Simulation summary

* Pb adatom on free-standing graphene with a hexavacancy (one six-membered ring missing) whose 6 rim atoms are replaced by N: HSE06+rVV10 on r²SCAN+rVV10 geometries (remark: the same calculation in r2SCAN+rVV10 missed its lab check) E_bind at the most favourable binding site, free-atom reference, positive when bound 4.56 eV, ΔE at the most stable site, relative to an adatom on the defect-free sheet -4.10 eV
* single Ca atom on freestanding monolayer h-BN with a divacancy: RPBE on r²SCAN+rVV10 geometries (remark: the same calculation in r2SCAN+rVV10 missed its lab check) E_bind at the most favourable binding site, free-atom reference, positive when bound 5.94 eV, ΔETS for atom permeation, referenced to the gas-phase atom -3.64 eV, ΔE at the most stable site, relative to an adatom on the defect-free sheet -6.04 eV, transition-state energy of through-layer migration, adatom on the pristine layer as reference -3.74 eV
* one gallium atom on free-standing monolayer 1H-MoS2 with a vacancy of one molybdenum and three of its sulfur neighbours (cut from the upper face): r²SCAN+rVV10 (remark: this method missed its lab check) E_bind at the most favourable binding site, free-atom reference, positive when bound 3.26 eV, ΔETS for atom permeation, referenced to the gas-phase atom -2.38 eV, energy at the most stable site relative to bulk Ga -0.23 eV, energy change on moving one Ga atom from the bulk to the transition state for crossing the sheet 0.65 eV, ΔE at the most stable site, relative to an adatom on the defect-free sheet -1.84 eV, transition-state energy of through-layer migration, adatom on the pristine layer as reference -0.96 eV
* one K atom on free-standing single-layer h-BN from which one hexagonal ring of six atoms is removed: RPBE on r²SCAN+rVV10 geometries (remark: the same calculation in r2SCAN+rVV10 missed its lab check) E_bind at the most favourable binding site, free-atom reference, positive when bound 2.65 eV, ΔE at the most stable site, relative to an adatom on the defect-free sheet -2.73 eV
* cubic aluminum in Fm-3m, no. 225, pair of substitutional manganese atoms on the Al sublattice, supercell size: 108 sites: r²SCAN (remark: this method missed its lab check on indium's pairs in Cu and Ag; may not be converged with the k-mesh) maximum binding energy among the configurations examined (attraction positive) 0.051 eV
* single Ga atom on freestanding monolayer h-BN with a divacancy: r²SCAN+rVV10 (remark: this method missed its lab check) E_bind at the most favourable binding site, free-atom reference, positive when bound 6.72 eV, energy at the most stable site relative to bulk Ga -3.69 eV, ΔE at the most stable site, relative to an adatom on the defect-free sheet -6.39 eV
* P/h-BN (one atom on a pristine free-standing monolayer): RPBE-D3(0) on r²SCAN+rVV10 geometries (remark: barely checked against measurements) atomic binding energy at the strongest binding site (free-atom reference, exothermic positive) 0.14 eV
* one Li atom on free-standing graphene with a single C vacancy, at 6% biaxial tension: HSE06+rVV10 on r²SCAN+rVV10 geometries (remark: the same calculation in r2SCAN+rVV10 missed its lab check) E_bind at the most favourable binding site, free-atom reference, positive when bound 3.42 eV, ΔETS for atom permeation, referenced to the gas-phase atom -2.36 eV, ΔE at the most stable site, relative to an adatom on the defect-free sheet -1.55 eV, transition-state energy of through-layer migration, adatom on the pristine layer as reference -0.49 eV
* one Cr atom on free-standing monolayer h-BN with a single B vacancy, at 6% biaxial tension: r²SCAN+rVV10 (remark: this method missed its lab check) E_bind at the most favourable binding site, free-atom reference, positive when bound 9.34 eV, ΔETS for atom permeation, referenced to the gas-phase atom -8.87 eV, energy at the most stable site relative to bulk Cr -5.59 eV, energy change on moving one Cr atom from the bulk to the transition state for crossing the sheet -5.12 eV, ΔE at the most stable site, relative to an adatom on the defect-free sheet -9.00 eV, transition-state energy of through-layer migration, adatom on the pristine layer as reference -8.53 eV
* Li adatom on free-standing O-doped 1H-MoSe2 monolayer (one upper-face Se replaced by O): r²SCAN+rVV10 (remark: this method missed its lab check) E_bind at the most favourable binding site, free-atom reference, positive when bound 2.17 eV, ΔETS for atom permeation, referenced to the gas-phase atom 1.58 eV, energy at the most stable site relative to bulk Li -0.55 eV, energy change on moving one Li atom from the bulk to the transition state for crossing the sheet 3.20 eV, ΔE at the most stable site, relative to an adatom on the defect-free sheet -0.58 eV, transition-state energy of through-layer migration, adatom on the pristine layer as reference 3.18 eV
* one Co atom on free-standing monolayer 1H-WSe2 with two neighbouring Se vacancies in the upper face: HSE06+rVV10 on r²SCAN+rVV10 geometries (remark: the same calculation in r2SCAN+rVV10 missed its lab check) E_bind at the most favourable binding site, free-atom reference, positive when bound 3.21 eV, ΔETS for atom permeation, referenced to the gas-phase atom -0.82 eV, ΔE at the most stable site, relative to an adatom on the defect-free sheet -2.42 eV, transition-state energy of through-layer migration, adatom on the pristine layer as reference -0.03 eV
* one Mg atom on free-standing monolayer 1T-ZrS2 with one S vacancy in the upper face: rev-vdW-DF2 on r²SCAN+rVV10 geometries (remark: the same calculation in r2SCAN+rVV10 missed its lab check; a site away from the opening is lower) E_bind at the most favourable binding site, free-atom reference, positive when bound 1.45 eV, ΔE at the most stable site, relative to an adatom on the defect-free sheet 0.26 eV
* Au (single atom) / free-standing pristine 1L 1H-WSe2: RPBE on r²SCAN+rVV10 geometries (remark: the same calculation in r2SCAN+rVV10 missed its lab check) E_bind at the most favourable binding site, free-atom reference, positive when bound 0.25 eV, ΔETS for atom permeation, referenced to the gas-phase atom 4.96 eV
* Ru adatom on free-standing O-doped 1H-WSe2 monolayer (one upper-face Se replaced by O): RPBE on r²SCAN+rVV10 geometries (remark: the same calculation in r2SCAN+rVV10 missed its lab check; a lower state that displaces an atom of the sheet isn't counted) E_bind at the most favourable binding site, free-atom reference, positive when bound 1.80 eV, ΔE at the most stable site, relative to an adatom on the defect-free sheet -0.20 eV
* Mg adatom on free-standing graphene with a hexavacancy (one six-membered ring missing) whose 6 rim atoms are replaced by O: HSE06+rVV10 on r²SCAN+rVV10 geometries (remark: the same calculation in r2SCAN+rVV10 missed its lab check) E_bind at the most favourable binding site, free-atom reference, positive when bound 0.20 eV, ΔETS for atom permeation, referenced to the gas-phase atom 0.22 eV, ΔE at the most stable site, relative to an adatom on the defect-free sheet -0.03 eV, transition-state energy of through-layer migration, adatom on the pristine layer as reference 0.39 eV
* lone cadmium atom on a free-standing one-layer 1H-WS2 membrane with one missing S atom in the top face: r²SCAN+rVV10 (remark: this method missed its lab check) E_bind at the most favourable binding site, free-atom reference, positive when bound 0.33 eV, ΔETS for atom permeation, referenced to the gas-phase atom 6.51 eV, energy at the most stable site relative to bulk Cd 1.00 eV, energy change on moving one Cd atom from the bulk to the transition state for crossing the sheet 7.84 eV, ΔE at the most stable site, relative to an adatom on the defect-free sheet -0.11 eV, transition-state energy of through-layer migration, adatom on the pristine layer as reference 6.73 eV